## polar orthorhombic (Pca21) ZrO2 with Si on 6.25% of the cation sites, clamped to the polar phase's (001) plane at -1% biaxial strain, in its own lowest orientation, one quasi-random Zr30Si2O64 cell
HSE06 on r²SCAN+rVV10 geometries results
remark: not checked against measurements
energy relative to the polar orthorhombic Pca2_1 film: 0.0 meV per formula unit

## amorphous In-Ga-Zn-O (In:Ga:Zn = 5:1:3), Zn atom (bonded to 3 O; 3.31 Å from the defect) at interstitial H (charge -1; as a hydroxyl; nearest metals Zn at 2.4 Å, Zn at 2.4 Å, In at 2.7 Å, In at 2.7 Å and Ga at 2.7 Å)
HSE06 on r²SCAN geometries results
remark: such values missed their lab check; a learned potential made the glass; it may ionize in a larger cell; metals trap two of the electrons, and in HSE06 such forms are almost never as stable as charge +1
C_Q(⁶⁷Zn): 54.7 MHz

## SiO2 on biaxially strained Si0.75Ge0.25(001) (in-plane lattice constant of Si), Si dangling bond (backed by two Si and one Ge, a model of the Pb1 centre) with added OH near the interface, 1.0 Å into the Si0.75Ge0.25 from interface 1
HISS results
remark: one site in one model; the site was built around H, so may be tight; a lower structure may be missing; not checked against measurements
passivation reaction energy (negative if exothermic) exchanging atoms with O2 molecules and H2 molecules (Fermi level at mid-gap of Si0.75Ge0.25): -4.04 eV
passivation reaction energy (negative if exothermic) from H2O, releasing 1/2 H2 (Fermi level at mid-gap of Si0.75Ge0.25): -1.28 eV

## reaction Rh(cod)(Cp)* + O* → Rh(cyclo[CH2CH2CHCHCH2CHCHCH])(Cp)* + OH* on Rh(111) precovered with 7.6 O per nm², 1.57 nm² cell, cod: 1,5-cyclooctadiene
RPBE//rev-vdW-DF2 results
remark: the layer rearranges into a higher form than its reference, and a lower one may exist; the search may have missed a lower arrangement of the layer
transition-state energy relative to the separately adsorbed reactants: 0.57 eV